Computed values

RbAlP (space group C2/m) by r2SCAN → effective mass of electrons 0.48 m₀
orthorhombic potassium aluminate, +1.6% biaxial strain in the (001) plane, other dimensions held by HLE16 → effective mass of electrons 0.53 m₀
monoclinic aluminum niobate, -0.8% uniaxial strain along [010] by AM05 (remark: doubtful) → effective mass of electrons 1.27 m₀
Cu2HgTiS4 (space group I-42m), +2.25% uniaxial strain along [100], other dimensions held by r2SCAN → effective mass of electrons 0.66 m₀